Simulation summary

amorphous mixed oxide of indium, gallium and zinc in the atomic proportions 2:1:1, In atom (bonded to 5 O; to 6 O without the defect; 2.32 Å from the defect) at an O vacancy holding two H (charge +2; as one H on metal and a hydroxyl; the missing O was bonded to 3 In; nearest metals In at 1.9 Å, In at 2.1 Å, In at 2.3 Å, In at 3.1 Å and Ga at 3.3 Å); r2SCAN (remark: not checked against measurements; a learned potential made the glass; without the cell's charged background, about 0.2 eV higher per unit of positive charge; with the core hole its sign may differ); initial-state contribution to the In 1s binding energy shift from the average over In atoms in the defect-free film: 0.30 eV; initial-state contribution to the In 1s binding energy shift, referenced to the same atom with no defect present: -0.03 eV
wurtzite ZnO [P63mc], F on O's site next to N on O's site, in its lowest form at each charge; r2SCAN (remark: its two charges lie on unlike sites or axes; not checked against measurements); (+/0) charge transition level above the VBM: 0.29 eV; pressure dependence of the (+1/0) level above EV, d(ET − EV)/dP: -6 meV/GPa; shift per unit pressure of the (+1/0) trap depth measured from the conduction band edge, EC − ET: 17 meV/GPa
alpha-Al2O3 [R-3c], interstitial Fe, charge +3, spin 1/2, about Ci symmetry, nucleus: O with 1 Fe at 1.89 Å and 4 Al at 1.90 to 2.14 Å, 1.89 Å from the atom with the most spin, mean of 2 alike; DD-PBE0 on HSE06 geometries; isotropic hyperfine interaction with the oxygen-17 nucleus: -0.48 MHz; ¹⁷O anisotropic hfi parameter (A∥ − a)/2: -2.63 MHz; Voronoi spin population of the atom: -0.004 electrons
bare Ru(0001) versus amorphous HfO2 with 6.7 OH per nm², initial uptake of bis(ethylcyclopentadienyl)ruthenium after the inhibitor butanal (100 Pa; a full layer wherever it stays), precursor at 10 Pa; transition-state theory on r2SCAN+rVV10 (no better than guessing on published processes) (remark: this method missed its lab check on sticking probabilities; first steps on ideal surfaces, not a film's selectivity; one patch of a glass that a learned potential made; this approach missed its lab check on selectivity; uptake on HfO2 is rough; uptake on Ru(0001) is rough); lg of the substrate-to-substrate uptake rate ratio, Ru(0001) divided by HfO2, T = 250 °C: 1.9; lg of the substrate-to-substrate uptake rate ratio, Ru(0001) divided by HfO2, T = 350 °C: 1.5
glassy In2O3, In atom (bonded to 6 O; 2.67 Å from the defect) at interstitial H (charge +1; as a hydroxyl; nearest metals In at 2.5 Å, In at 2.6 Å, In at 2.7 Å, In at 2.8 Å and In at 3.0 Å); LAK on r2SCAN geometries (remark: such values missed their lab check, which had only other elements; a learned potential made the glass; the sign means little, as η is near 1); quadrupole coupling constant C_Q of ¹¹⁵In: -159 MHz
lone zinc atom on a free-standing one-layer 1H-WSe2 membrane with one missing Se atom in the top face, as adsorbed, incident from above, supercell with 80 atoms in the sheet; HSE06+rVV10 on r2SCAN+rVV10 geometries; highest occupied level relative to vacuum on the atom side: -5.66 eV; E_LUMO − E_vac (atom side): -3.93 eV
2×1-reconstructed Si(001), otherwise H-terminated, reaction SiH4(g) → SiH3* + H* (dissociative adsorption) at the two atoms of one dimer (bare Ge and bare Ge), surface supercell of 2.36 nm²; ωB97M-V//r2SCAN+rVV10 (remark: r2SCAN+rVV10 missed its lab check on barriers); ΔE‡ (from the adsorbed state): 0.69 eV; apparent activation energy (TS relative to the separated reactants): 0.31 eV; reverse reaction barrier: 2.24 eV; Ea,overall (largest energy increase from any state to a later one): 0.69 eV
pair of neutral C and Y atoms in vacuum, CM-frame energies, classical scattering off the repulsive wall of the lowest electronic state found; scalar-relativistic MP2 (remark: not checked against measurements); transport cross section at 100 eV: 2.49 Å²; transport cross section at 300 eV: 1.45 Å²; transport cross section at 1000 eV: 0.662 Å²; transport cross section at 3000 eV: 0.285 Å²
clean Co(0001) surface, reaction Ru(EtCp)2 → C14H17Ru* + H* (by C-H scission; Ru(EtCp)2 = bis(ethylcyclopentadienyl)ruthenium) at a full inhibitor layer of ethanol (bound by EtOH → C2H5O* + ½ H2; 5.4 per nm²), less one molecule per cell,, supercell area of 1.47 nm²; r2SCAN+rVV10 (remark: not checked against measurements; an unconfirmed saddle; the reference layer relaxed to a lower form); apparent barrier (transition state vs. separated reactants): 0.82 eV; barrier height measured from the adsorbed state: 1.42 eV; inhibitor-induced shift in transition-state energy (inhibited minus uninhibited surface, each at its best site): 1.43 eV
(C2H5)C5H5(a) → (C2H5)C5H4(a) + H(a) on iridium (111), EtCpH: 1-ethylcyclopentadiene; harmonic transition-state theory on rev-vdW-DF2 (remark: this method missed its lab check on barriers); log10 of the forward rate coefficient in s⁻¹ at 200 °C: 7.4; log10 of the forward rate coefficient in s⁻¹ at 300 °C: 8.4; log10 of the forward rate coefficient in s⁻¹ at 400 °C: 9.2; log10 of the reverse rate constant in s⁻¹ at 300 °C, per site at unit coverages: 3.7; log10 of the reactive sticking coefficient at 300 °C: 0.0
SiCl/NbSi2(10-12) adlayer system with Si termination, A = 1.53 nm²; rev-vdW-DF2 (remark: not checked against measurements; the surface itself rearranges; at best metastable in rev-vdW-DF2); Ē_f per adsorbate (θ = 11.1 nm⁻², zero of energy: SiH4(g), HCl(g), H2(g)): -0.97 eV
amorphous InGaZnO4 generated with a cooling rate of 3 K/ps, O atom (bonded to 2 In, 1 Ga and 1 Zn at 1.86 to 2.27 Å), defect-free, melt-quenched sample 4; r2SCAN with semicore states (remark: such values missed their lab check; a learned potential made the glass); ¹⁷O quadrupolar coupling constant C_Q: -2.54 MHz
bare Si(100) slab with p(2×2) dimer buckling, N atom (in C9H24HfN3; bonded to 2 C and Hf; one of 2 alike) of the adsorbed product of the step Hf(NEtMe)4 → Hf(NEtMe)3* + NEtMe*, areal coverage of 0.85 per square nanometer; PBEsol ΔSCF on r2SCAN+rVV10 geometries (remark: not checked against measurements; the product may have lower forms); binding-energy offset of the N 1s photoemission line from that of N bonded to one Hf and 2 C in Hf(NMeEt)4 gas: 0.58 eV
β-ZrF4(100) with one added ZrF4 unit, reaction Zr(NMe2)* + F* + Ga(NMe2)3(g) → Zr(NMe2)2* + GaF(NMe2)2(g) at the added Zr atom (originally bonded to 6 F), 1.54 nm² cell; HSE06-D3(BJ)//r2SCAN+rVV10 (remark: not checked against measurements; a state may be metastable); reaction energy of the ligand uptake step: 0.27 eV
gas-phase oxidative addition RhCp(CO) + CH4 → RhH(CH3)Cp(CO); transition-state theory with Eckart tunneling on ωB97M-V//ωB97X-D3(BJ) (remark: this method missed its lab check on rates; overstated, as the saddle lies below the reactants; may be far slower at low pressure); log10 P_rxn (per collision, T = 100 °C, high-pressure limit): -1.0; log10 P_rxn (per collision, T = 200 °C, high-pressure limit): -1.6; log10 P_rxn (per collision, T = 300 °C, high-pressure limit): -2.0; log10 P_rxn (per collision, T = 400 °C, high-pressure limit): -2.2
clean Ru(0001) surface, reaction [C5H7O2]* + CoCp(CO)2 → [C5H7O2]Co(C5H5)(CO)* + CO (CoCp(CO)2 = dicarbonyl(cyclopentadienyl)cobalt) at a full inhibitor layer of acetylacetone (enol) (bound by Hacac → C5H7O2* + ½ H2; 2.5 per nm²), supercell area of 1.57 nm²; optB88-vdW//r2SCAN+rVV10 (remark: not checked against measurements); energy change of reaction from isolated reactants to adsorbed products: 1.22 eV; E(separated products) − E(separated reactants): 1.37 eV